Computed values

transition-state theory on HSE06-D3(BJ)//r2SCAN+rVV10 gives the reaction O-Mn(iPr-amd)* + H2S → O-Mn(SH)* + HiPr-amd (co-reactant's ligand exchange; following O-H* + Mn(iPr-amd)2 → O-Mn(iPr-amd)* + HiPr-amd; the grafted Mn is bonded to one O and one OH of the surface; iPr-amd = N,N'-diisopropylacetamidinato) on α-cristobalite SiO$_2$(101) surface with a single-silanol density of 4.9 nm⁻² (1.63 nm² cell) (remark: r2SCAN+rVV10 missed its lab check on barriers; a barrierless path may exist; a lower path may exist; the products lie above the transition state) a decadic logarithm of the rate per available site in 1/s, from the gas phase over the barrier, at 1 Torr and 100 °C of 4.9, a decadic logarithm of the rate per available site in 1/s, from the gas phase over the barrier, at 1 Torr and 200 °C of 4.3, a decadic logarithm of the rate per available site in 1/s, from the gas phase over the barrier, at 1 Torr and 300 °C of 3.9, a decadic logarithm of the rate per available site in 1/s, from the gas phase over the barrier, at 1 Torr and 400 °C of 3.7, a common logarithm of the rate constant in s⁻¹ for the adsorbed reactant to cross the barrier at 100 °C of 9.8 and a common logarithm of the rate constant in s⁻¹ for the adsorbed reactant to cross the barrier at 200 °C of 10.3.